Calculated properties

Calculations on the reaction MoF6 → MoF5* + F* (with one of the surface's O pulled off it and onto the Mo in the product's settled form) on amorphous HfO2 with 6.7 OH/nm² (in-plane cell area 1.19 nm²) with r2SCAN+rVV10 (remark: one patch of a glass that a learned potential made; other bonds change too) yield a Bader charge of the reacting Hf atom at the transition state of 2.73 e, a Bader charge of the reacting O atom at the transition state of -0.96 e, a Bader charge of the reacting Mo atom at the transition state of 3.10 e and a Bader charge of the reacting F atom at the transition state of -0.74 e.
Calculations on the reaction O-Hf(OMe)3* + H → O-Hf(OMe)2* + MeOH (ligand's removal by a hydrogen atom; following O-H* + Hf(OMe)4 → O-Hf(OMe)3* + MeOH; the grafted Hf is bonded to one O and one OH of the surface) on hydroxylated α-cristobalite SiO2(101) with 4.9 single silanols per nm² (in-plane supercell area 1.63 nm²) with r2SCAN+rVV10 yield a Bader charge of the reacting Hf atom at the transition state of 2.55 e, a Bader charge of the reacting O atom at the transition state of -1.11 e and a Bader charge of the reacting H atom at the transition state of 0.03 e.